Q: What does PET-OMAD-S (machine-learned potential) give for CaFCl in No. 216?
A: The softest optical mode frequency at q = 0 (negative if unstable) is 122.1 1/cm.